Simulation summary

* Ag9GaSn17 (I4mm): GGA-PBEsol (remark: doubtful: it relaxed to a cell whose proportions differ from the given one's by over 8%) DOS within ~0.4 eV of EF 0.393 states/eV per atom
* BaLaZn2Si2 (P-3m1): HSE DOS within ~0.2 eV of EF 0.461 states/eV per atom
* ZrTi6N7 (I4/mmm), C_N defect (site 1 of 4), 14.3% C: optB88-vdW DOS within ~0.4 eV of EF 0.391 states/eV per atom
* Y3CoNi2 (P4/mmm), neutral Co-on-Y antisite (next to 8 Ni), 24-atom cell: GGA-PBEsol DOS within ~0.4 eV of EF 0.836 states/eV per atom
* MgSc4Ag, (101) film, about 13 Å thick, with Zr for the outermost Sc: PBEsol+SOC WF 3.53 eV
* AgHg2BS4 (Pmn2_1), Au_Hg defect, 1 in 8: GGA-PBEsol ΔE_sub 0.87 eV
* Sc3Fe7Ga2 (C2/m), neutral Va_Fe defect (7-fold site), 36-atom cell: GGA-PBEsol DOS within ~0.4 eV of EF 0.896 states/eV per atom, spin polarization P close to the Fermi level -10.96 %, total spin magnetic moment of the cell 28.29 μ_B, maximum site-projected spin moment 1.808 μ_B
* La4PSb3 (Cmmm): r²SCAN average volume per atom 33.4 Å³/atom
* Li2CaBr4 (C2/m): r²SCAN computed bandgap 5.41 eV
* La5Ag2Zn (I4/mcm), neutral Va_La defect (14-fold site), 32-atom cell: r²SCAN mean radial shift ⟨Δr⟩ of the defect's first neighbours (negative if inward) -0.064 Å, largest host-atom relaxation distance 0.215 Å
* Pd5Ni (P4/mmm): MACE-MPA-0 (machine-learned potential) average volume per atom 14.8 Å³/atom
* SnSi2Ge3 (C2/m), (110) surface, 7.9 Å film, hydrogen-capped: r²SCAN conduction band minimum below the vacuum level 3.46 eV